DFT results

formula; symmetry; functional; result
CoSrLi2O4; I-42m; r2SCAN+U shifted to the HSE06 gap; "long-wavelength refractive index 2.02; electronic contribution to the dielectric constant 4.07; refractive index at 589 nm 2.14; birefringence Δn at long wavelengths 0.015; double refraction for 589 nm light 0.015; reciprocal dispersive power 9.6"
Fe3As2O16; P1; r2SCAN+U shifted to the HSE06 gap; "long-wavelength refractive index 1.79; electronic contribution to the dielectric constant 3.22; refractive index at 589 nm 1.85; birefringence Δn at long wavelengths 0.058; double refraction for 589 nm light 0.075; reciprocal dispersive power 16"
Cu5CsSe3; Pmma; r2SCAN shifted to the HSE06 gap; "long-wavelength refractive index 2.96; electronic contribution to the dielectric constant 8.76; refractive index at 589 nm 3.29; birefringence Δn at long wavelengths 0.358; double refraction for 589 nm light 1.032; photon energy at which the direct absorption coefficient reaches 1 μm⁻¹ 1.31 eV"
CdLi2Cs2F6; C2/m; r2SCAN shifted to the HSE06 gap; "long-wavelength refractive index 1.48; electronic contribution to the dielectric constant 2.20; refractive index at 589 nm 1.49; birefringence Δn at long wavelengths 0.014; double refraction for 589 nm light 0.015; reciprocal dispersive power 82"